Computed values

monoclinic Pb₇Se₆Te (#12) was studied in DFT-r2SCAN, where its mean electron mass equals 0.15 m_e.
Within DFT-PBEsol, trigonal LaSnSbO₆ (#149) is found to have a mean electron mass of 0.45 m_e.
GaAlSeS (P3m1) was studied in PBEsol+D3, where its mean electron mass equals 0.56 m_e.
Within AM05, CsRbK2Pt2Te4 (C2) (remark: doubtful) is found to have a mean electron mass of 0.43 m_e.
Within r2SCAN-L, monoclinic ZnGeP₂ (#5) is found to have a mean electron mass of 0.18 m_e.
Within BEEF-vdW, monoclinic La₄Ag₂As₄SO (#8) is found to have a mean electron mass of 0.54 m_e.
Within DFT-PBEsol, triclinic ordered Sr₀.₅Ca₀.₅AsP₂ (#1) (remark: doubtful: the gap is so narrow that the bands may be inverted) is found to have a mean electron mass of 0.31 m_e.
rhombohedral GeSbSe₃ (#148) was studied in r2SCAN+D3(BJ), where its mean electron mass equals 0.12 m_e.
Within DFT (LDA), orthorhombic SiSe (#36) is found to have a mean electron mass of 0.43 m_e.
Ba5Sb2O2 (C2/m) was studied in DFT-PBEsol, where its mean electron mass equals 0.81 m_e.
triclinic Bi₄Sb₂Se₄S₂Te₃ (#2) was studied in r2SCAN+D3(BJ), where its mean electron mass equals 0.15 m_e.
Within SCAN, triclinic ordered Cd₀.₈Hg₀.₂Se₀.₂Te₀.₈ (#1) is found to have a mean electron mass of 0.05 m_e.
Within LAK, rhombohedral ScInS₂ (#166) is found to have a mean electron mass of 0.85 m_e.
A sheet of W2S3Te (C2/m) (1 layer) was studied in DFT (LDA) (remark: doubtful), where its mean electron mass equals 0.49 m_e.
Within HSE06+D3, a freestanding sheet of triclinic ScPS₄ (#2) (1-layer slab) is found to have a mean electron mass of 1.03 m_e.
Within HSE12, monoclinic InSbS (#8) is found to have a mean electron mass of 0.21 m_e.
Ag2SiSeTe2 (Cmc21) was studied in HISS, where its mean electron mass equals 0.16 m_e.
monoclinic NaBi₂NbO₆ (#14) was studied in OFR2, where its mean electron mass equals 0.93 m_e.
monoclinic ordered BeZnTe₀.₅S₁.₅ (#8) was studied in BEEF-vdW, where its mean electron mass equals 0.22 m_e.
Within HSE06+D3, a freestanding sheet of rhombohedral CdAt₂ (#166) (thickness of 2 layers) is found to have a mean electron mass of 0.17 m_e.
Within r2SCAN+rVV10, a freestanding sheet of monoclinic SnSe (#11) (thickness of 4 layers) (remark: doubtful: the cells may differ in a second way, such as a distortion that only some of them made, so their differences needn't come from the stated change) is found to have a mean electron mass of 0.16 m_e.
A freestanding sheet of monoclinic USb₂O₆ (#12) (thickness of 2 layers) was studied in DFT (LDA) (remark: doubtful), where its mean electron mass equals 4.32 m_e.
Within DFT-r2SCAN, tetragonal Cs₂GeF₂Cl₄ (#139) is found to have a mean electron mass of 0.77 m_e.
Within SCAN+rVV10, Sn2GeS2Se4 (C2/m) is found to have a mean electron mass of 0.29 m_e.
Within DFT (LDA), BeCdSn2P4 (I-4) (remark: doubtful) is found to have a mean electron mass of 0.09 m_e.
Within DFT (LDA), monoclinic WMo₂Se₄Te₂ (#8) (remark: doubtful) is found to have a mean electron mass of 0.61 m_e.
Within DFT-r2SCAN, Hf2Ni2AlSb (I-42d) is found to have a mean electron mass of 0.57 m_e.
Within DFT-r2SCAN, orthorhombic CsRbNiBi₂ (#63) (remark: doubtful: the gap is so narrow that the bands may be inverted) is found to have a mean electron mass of 0.31 m_e.
monoclinic Sn₂SiSe₃S (#8) was studied in DFT-r2SCAN, where its mean electron mass equals 0.57 m_e.
Within HSE12s, monoclinic Na₄SiCN₄ (#12) is found to have a mean electron mass of 0.56 m_e.
Within DFT-PBEsol, rhombohedral AuGaS₂ (#166) is found to have a mean electron mass of 0.24 m_e.
Li6TaNbO8 (Pm) was studied in DFT-r2SCAN, where its mean electron mass equals 5.33 m_e.